Calculations on the Na_Al defect in purple plague (gold dialuminide) (6.25% Na) with r2SCAN yield a density of states within about 0.4 eV of the Fermi level of 0.314 states/eV per atom.
Calculations on the Li_Cu defect in Mo₆IrCu (Pm3̄, cubic) (1 in 4) with r2SCAN+SOC yield a density of states within about 0.4 eV of the Fermi level of 0.932 states/eV per atom.
With r2SCAN, we obtain for RhPd₃Te₆ (R3, rhombohedral) (remark: doubtful: it relaxed to a cell whose proportions differ from the given one's by over 8%) a density of states within about 0.4 eV of the Fermi level of 0.541 states/eV per atom.
Calculations on the Cd_Sc defect in Li₂ScMnS₄ (P2/m, monoclinic) (1 in 4) with PBEsol yield a density of states within about 0.4 eV of the Fermi level of 0.244 states/eV per atom, a spin polarisation near the Fermi level of 60.48 %, a net spin moment of the cell of 14.99 μB and a largest spin moment on one atom of 3.441 μB.
With AM05, we obtain for Co₂AgS₄ (I4₁/amd, tetragonal) a density of states within about 0.4 eV of the Fermi level of 0.531 states/eV per atom.
Calculations on the V_Sc⁰ defect in La₂Sc₂Ge₂N (I4/mmm, tetragonal) (35-atom cell) with HSEsol yield a density of states within about 0.4 eV of the Fermi level of 0.359 states/eV per atom.
Calculations on CuSbAs₂ (I4̄2d, tetragonal) with LDA yield a density of states within about 0.4 eV of the Fermi level of 0.226 states/eV per atom.
Calculations on Pt₁₂Si₃Ge (Cm, monoclinic) with r2SCAN yield a density of states within about 0.4 eV of the Fermi level of 0.315 states/eV per atom and an energy of mixing from Pt3Si and Pt3Ge in the C2/m structure of 2.690 meV/atom.
Calculations on cubic Laves phase TaCr₂ with optB88-vdW yield a density of states within about 0.4 eV of the Fermi level of 1.092 states/eV per atom.
With PBEsol, we obtain for the V_C⁰ defect in Hf₄CN₃ (P4/mmm, tetragonal) (32-atom cell) a density of states within about 0.4 eV of the Fermi level of 0.289 states/eV per atom.
With HSE06, we obtain for the Cl_S defect (site 2 of 3) in Sc₅GeS₅ (C2/m, monoclinic) (1 in 20) a density of states within about 0.4 eV of the Fermi level of 0.206 states/eV per atom.
Calculations on the Cu_Co defect in Ru₅Co (P3̄m1, trigonal) (12.5% Cu) with PBEsol yield a density of states within about 0.4 eV of the Fermi level of 0.943 states/eV per atom, a spin polarisation near the Fermi level of -6.25 %, a net spin moment of the cell of 7.373 μB and a largest spin moment on one atom of 1.153 μB.
Calculations on the Mo_V defect in ZrNbV₄ (F4̄3m, cubic) (1 in 16) with PBEsol yield a density of states within about 0.4 eV of the Fermi level of 1.417 states/eV per atom.
Calculations on a neutral Zr interstitial in Zr6IrSb2 (P31m) (27-atom cell) with PBEsol yield a density of states within about 0.4 eV of the Fermi level of 0.752 states/eV per atom.
Calculations on Ta₄Al₃ (P6/mmm, hexagonal) with optB86b-vdW yield a density of states within about 0.4 eV of the Fermi level of 0.757 states/eV per atom.
Calculations on the N_S defect (site 5 of 5) in Zr₄S₅SeTe₂ (Pm, monoclinic) (1 in 15) with optB88-vdW yield a density of states within about 0.4 eV of the Fermi level of 0.151 states/eV per atom.
With TPSS, we obtain for the V_Sc⁰ defect (site 3 of 3) in Sc₅Rh₆Ga (Immm, orthorhombic) (24-atom cell) a density of states within about 0.4 eV of the Fermi level of 0.344 states/eV per atom.
Calculations on the V_Sc⁰ defect in LaScAl₂ (Fm3̄m, cubic) (32-atom cell) with r2SCAN yield a density of states within about 0.4 eV of the Fermi level of 0.485 states/eV per atom.
Calculations on Cu₂Sn (P4/nmm, tetragonal) with r2SCAN+SOC (remark: doubtful) yield a density of states within about 0.4 eV of the Fermi level of 0.306 states/eV per atom.
Calculations on YFeAl₄ (Pmma, orthorhombic) with r2SCAN yield a density of states within about 0.4 eV of the Fermi level of 0.475 states/eV per atom.
Calculations on MgZr₂N (R3m, rhombohedral) with MGGAC yield a density of states within about 0.4 eV of the Fermi level of 0.518 states/eV per atom.
With r2SCAN, we obtain for the Si_Sb defect (3-fold site) in kagome metal potassium vanadium antimonide (1 in 15) a density of states within about 0.4 eV of the Fermi level of 0.522 states/eV per atom.
Calculations on the Si_In defect in Mg₄In₃ (P6₃/m, hexagonal) (8.33% Si) with vdW-DF-C09 yield a density of states within about 0.4 eV of the Fermi level of 0.404 states/eV per atom.
Calculations on the Nb_Ta defect in TaW (P4/nmm, tetragonal) (1 in 16) with HSE06 yield a density of states within about 0.4 eV of the Fermi level of 0.587 states/eV per atom.
With HSE06, we obtain for Nb₅Ge₃ (Fmmm, orthorhombic) a density of states within about 0.4 eV of the Fermi level of 0.338 states/eV per atom.
With r2SCAN+SOC, we obtain for rutile-type iridium(IV) oxide a density of states within about 0.4 eV of the Fermi level of 0.441 states/eV per atom.
Calculations on the V_Ga⁰ defect (site 2 of 2) in Zr₈Ga₄CN₃ (P3̄m1, trigonal) (48-atom cell) with PBEsol yield a density of states within about 0.4 eV of the Fermi level of 0.401 states/eV per atom.
Calculations on Mg₅Y (R32, rhombohedral) with r2SCAN yield a density of states within about 0.4 eV of the Fermi level of 0.572 states/eV per atom.
Calculations on a neutral P-on-N antisite (site 1 of 2) in Al5N4P (I-4m2) (50-atom cell) with HSE06 yield a density of states within about 0.4 eV of the Fermi level of 0.017 states/eV per atom.
Calculations on the Ir_Ta defect in α-ditantalum carbide (16.7% Ir) with LDA yield a density of states within about 0.4 eV of the Fermi level of 0.463 states/eV per atom.
Calculations on the V_S⁰ defect (next to 1 Ge and 2 Sb) in Ge₂SbS₃ (P1̄, triclinic) (36-atom cell) with r2SCAN+SOC yield a density of states within about 0.4 eV of the Fermi level of 0.198 states/eV per atom.
Calculations on the Ba_La defect in LaIn₂Sn (P4/mmm, tetragonal) (1 in 8) with r2SCAN yield a density of states within about 0.4 eV of the Fermi level of 0.486 states/eV per atom.